First-principles data

P substituting for Al at the Σ5 (210)[001] symmetric tilt grain boundary in CsCl-type RuAl (0.84 solute atoms per nm²) was studied in DFT (PBEsol) (remark: not checked against measurements), where its segregation energy from the same sort of site in bulk RuAl (negative if bound) at the most stable site equals -0.75 eV.